Formula  Symmetry  Method  Result
Ti₂Si₃  P6₃/mmc, No. 194  DFT (LDA)  cell volume per atom 15.8 Å³/atom
Ga₂AsSb  P3m1, No. 156  PET-OMAD-S (machine-learned potential)  bulk modulus B_0 52 GPa